Simulation summary

## B20 cobalt monosilicide, Sn-on-Co substitution
DFT-PBEsol results
remark: not checked against measurements
lowest principal value of the elastic dipole (positive if it expands the crystal): 21.0 eV
middle principal value of the elastic dipole (positive if it expands the crystal): 21.0 eV
highest principal value of the elastic dipole (positive if it expands the crystal): 26.1 eV

## alpha-aluminum(III) oxide, complex of a vacancy on the O sublattice and a F-on-O substitution, in the lowest form on its migration path
DFT-PBEsol results
remark: a rival form or path lies close; not checked against measurements
lowest principal value of the elastic dipole (positive if it expands the crystal) (charge +1, Fermi level at the valence band top): -4.6 eV
middle principal value of the elastic dipole (positive if it expands the crystal) (charge +1, Fermi level at the valence band top): -1.6 eV
highest principal value of the elastic dipole (positive if it expands the crystal) (charge +1, Fermi level at the valence band top): 4.8 eV

## m-hafnium(IV) oxide, interstitial Ir, in its lowest form at each charge
DFT-HSE06 results
remark: not checked against measurements
lowest principal value of the elastic dipole (positive if it expands the crystal) (charge -1, Fermi level at the valence band top): 6.5 eV
middle principal value of the elastic dipole (positive if it expands the crystal) (charge -1, Fermi level at the valence band top): 15.9 eV
highest principal value of the elastic dipole (positive if it expands the crystal) (charge -1, Fermi level at the valence band top): 22.4 eV

## wurtzite GaN in P63mc, Ge on Ga's site next to interstitial F, in its lowest form at each charge
DD-r2SCAN results
remark: the pair may not be bound; not checked against measurements
lowest principal value of the elastic dipole (positive if it expands the crystal) (charge +2, Fermi level at the valence band top): 10.8 eV
middle principal value of the elastic dipole (positive if it expands the crystal) (charge +2, Fermi level at the valence band top): 13.3 eV
highest principal value of the elastic dipole (positive if it expands the crystal) (charge +2, Fermi level at the valence band top): 20.2 eV

## 4H-carborundum, Cr-on-Si substitution, in its lowest form at each charge
DFT-HSE06 results
remark: not checked against measurements
lowest principal value of the elastic dipole (positive if it expands the crystal) (charge +1, Fermi level at the valence band top): -1.6 eV
middle principal value of the elastic dipole (positive if it expands the crystal) (charge +1, Fermi level at the valence band top): 2.5 eV
highest principal value of the elastic dipole (positive if it expands the crystal) (charge +1, Fermi level at the valence band top): 3.7 eV

## bixbyite diindium trioxide in Ia3̄, #206, interstitial N, in its lowest form at each charge
DFT-r2SCAN results
remark: the supercell may bias an open shell's anisotropy; not checked against measurements
lowest principal value of the elastic dipole (positive if it expands the crystal) (charge +2, Fermi level at the valence band top): 7.0 eV
middle principal value of the elastic dipole (positive if it expands the crystal) (charge +2, Fermi level at the valence band top): 13.6 eV
highest principal value of the elastic dipole (positive if it expands the crystal) (charge +2, Fermi level at the valence band top): 19.2 eV

## rock-salt TiN in Fm-3m, C on N's site next to a vacancy of N, in the lowest form on its migration path
RPBE results
remark: a rival form or path lies close; not checked against measurements
lowest principal value of the elastic dipole (positive if it expands the crystal): 1.3 eV
middle principal value of the elastic dipole (positive if it expands the crystal): 1.6 eV
highest principal value of the elastic dipole (positive if it expands the crystal): 1.6 eV

## indium gallium zinc oxide (InGaZnO₄) in P2/m, #10, vacancy on the O sublattice, with its cations ordered, in its lowest form at each charge
DD-r2SCAN results
remark: not checked against measurements
lowest principal value of the elastic dipole (positive if it expands the crystal) (charge 0): -9.0 eV
middle principal value of the elastic dipole (positive if it expands the crystal) (charge 0): -8.9 eV
highest principal value of the elastic dipole (positive if it expands the crystal) (charge 0): -1.8 eV

## hafnon (hafnium(IV) silicate), P-on-Si substitution, in its lowest form at each charge
DFT-r2SCAN results
remark: not checked against measurements
lowest principal value of the elastic dipole (positive if it expands the crystal) (charge +1, Fermi level at the valence band top): -5.7 eV
middle principal value of the elastic dipole (positive if it expands the crystal) (charge +1, Fermi level at the valence band top): -1.7 eV
highest principal value of the elastic dipole (positive if it expands the crystal) (charge +1, Fermi level at the valence band top): -1.7 eV

## bcc elemental tantalum, Sn–vacancy pair, in the lowest form on its migration path
DFT-PBEsol results
remark: a rival form or path lies close; this method missed its lab check
lowest principal value of the elastic dipole (positive if it expands the crystal): -7.7 eV
middle principal value of the elastic dipole (positive if it expands the crystal): -5.9 eV
highest principal value of the elastic dipole (positive if it expands the crystal): -5.9 eV

## diamond-cubic germanium in Fd3̄m, #227, interstitial P, in the lowest form on its migration path
DFT-r2SCAN results
remark: a rival form or path lies close; this method missed its lab check
lowest principal value of the elastic dipole (positive if it expands the crystal) (charge +1, Fermi level at the valence band top): 7.3 eV
middle principal value of the elastic dipole (positive if it expands the crystal) (charge +1, Fermi level at the valence band top): 10.0 eV
highest principal value of the elastic dipole (positive if it expands the crystal) (charge +1, Fermi level at the valence band top): 18.9 eV

## elemental silicon-I, complex of interstitial H and the vacancy, in its lowest form at each charge
DD-r2SCAN results
remark: the spin is unsure
lowest principal value of the elastic dipole (positive if it expands the crystal) (charge -1, Fermi level at the valence band top): -7.0 eV
middle principal value of the elastic dipole (positive if it expands the crystal) (charge -1, Fermi level at the valence band top): -7.0 eV
highest principal value of the elastic dipole (positive if it expands the crystal) (charge -1, Fermi level at the valence band top): 0.8 eV

## MnP-type nickel monosilicide in Pnma, #62, complex of a vacancy on the Ni sublattice and a Mo-on-Ni substitution, in the lowest form on its migration path
DFT-PBEsol results
remark: a rival form or path lies close; not checked against measurements
lowest principal value of the elastic dipole (positive if it expands the crystal): -2.6 eV
middle principal value of the elastic dipole (positive if it expands the crystal): 0.2 eV
highest principal value of the elastic dipole (positive if it expands the crystal): 8.6 eV

## cubic diamond (carbon), complex of interstitial H and a substitutional B impurity, in its lowest form at each charge
DD-r2SCAN results
lowest principal value of the elastic dipole (positive if it expands the crystal) (charge 0): 9.5 eV
middle principal value of the elastic dipole (positive if it expands the crystal) (charge 0): 11.0 eV
highest principal value of the elastic dipole (positive if it expands the crystal) (charge 0): 17.8 eV

## monoclinic zirconium(IV) oxide in P2₁/c, #14, oxygen divacancy, in its lowest form at each charge
DFT-HSE06 results
remark: the supercell may bias an open shell's anisotropy; not checked against measurements
lowest principal value of the elastic dipole (positive if it expands the crystal) (charge -1, Fermi level at the valence band top): -7.0 eV
middle principal value of the elastic dipole (positive if it expands the crystal) (charge -1, Fermi level at the valence band top): -2.7 eV
highest principal value of the elastic dipole (positive if it expands the crystal) (charge -1, Fermi level at the valence band top): 4.0 eV

## wurtzite aluminium nitride in P6₃mc, #186, Zr-on-Al substitution, in its lowest form at each charge
DFT-r2SCAN results
remark: not checked against measurements
lowest principal value of the elastic dipole (positive if it expands the crystal) (charge 0): 7.7 eV
middle principal value of the elastic dipole (positive if it expands the crystal) (charge 0): 14.0 eV
highest principal value of the elastic dipole (positive if it expands the crystal) (charge 0): 17.4 eV

## C54 titanium disilicide in Fddd, #70, Li-on-Ti substitution
DFT-r2SCAN results
remark: not checked against measurements
lowest principal value of the elastic dipole (positive if it expands the crystal): -2.2 eV
middle principal value of the elastic dipole (positive if it expands the crystal): 1.2 eV
highest principal value of the elastic dipole (positive if it expands the crystal): 4.2 eV

## fcc aluminium, Ag–vacancy pair, in the lowest form on its migration path
RPBE results
remark: the same calculation in PBEsol missed its lab check
lowest principal value of the elastic dipole (positive if it expands the crystal): -1.8 eV
middle principal value of the elastic dipole (positive if it expands the crystal): -1.6 eV
highest principal value of the elastic dipole (positive if it expands the crystal): -1.4 eV

## hafnium zirconate (HfZrO₄) in Pc, #7, complex of a vacancy on the O sublattice and an Al-on-Hf substitution, an ordered alloy, in its lowest form at each charge
DFT-HSE06 results
remark: not checked against measurements
lowest principal value of the elastic dipole (positive if it expands the crystal) (charge +1, Fermi level at the valence band top): -7.5 eV
middle principal value of the elastic dipole (positive if it expands the crystal) (charge +1, Fermi level at the valence band top): 0.2 eV
highest principal value of the elastic dipole (positive if it expands the crystal) (charge +1, Fermi level at the valence band top): 6.4 eV

## fcc copper, complex of the vacancy and a substitutional vanadium impurity, in the lowest form on its migration path
DFT-r2SCAN results
remark: the same calculation in PBEsol missed its lab check
lowest principal value of the elastic dipole (positive if it expands the crystal): -0.3 eV
middle principal value of the elastic dipole (positive if it expands the crystal): -0.3 eV
highest principal value of the elastic dipole (positive if it expands the crystal): 0.2 eV

## hcp elemental ruthenium, substitutional Nb impurity
DFT-PBEsol results
remark: this method missed its lab check
lowest principal value of the elastic dipole (positive if it expands the crystal): 7.6 eV
middle principal value of the elastic dipole (positive if it expands the crystal): 7.6 eV
highest principal value of the elastic dipole (positive if it expands the crystal): 9.7 eV

## zinc-blende indium monophosphide, vacancy on the P sublattice, in its lowest form at each charge
DD-r2SCAN results
lowest principal value of the elastic dipole (positive if it expands the crystal) (charge +1, Fermi level at the valence band top): -8.2 eV
middle principal value of the elastic dipole (positive if it expands the crystal) (charge +1, Fermi level at the valence band top): -2.2 eV
highest principal value of the elastic dipole (positive if it expands the crystal) (charge +1, Fermi level at the valence band top): -0.6 eV

## α-quartz silicon(IV) oxide in P3₂21, #154, P-on-O substitution, in its lowest form at each charge
DFT-r2SCAN results
remark: the spin is unsure; the supercell may bias an open shell's anisotropy; not checked against measurements
lowest principal value of the elastic dipole (positive if it expands the crystal) (charge +1, Fermi level at the valence band top): -0.7 eV
middle principal value of the elastic dipole (positive if it expands the crystal) (charge +1, Fermi level at the valence band top): 2.7 eV
highest principal value of the elastic dipole (positive if it expands the crystal) (charge +1, Fermi level at the valence band top): 12.2 eV

## β-gallium sesquioxide in C2/m, #12, complex of a vacancy on the O sublattice and a N-on-O substitution, in the lowest form on its migration path
DD-r2SCAN results
remark: a rival form or path lies close; not checked against measurements
lowest principal value of the elastic dipole (positive if it expands the crystal) (charge -1, Fermi level at the valence band top): -6.4 eV
middle principal value of the elastic dipole (positive if it expands the crystal) (charge -1, Fermi level at the valence band top): 1.4 eV
highest principal value of the elastic dipole (positive if it expands the crystal) (charge -1, Fermi level at the valence band top): 5.7 eV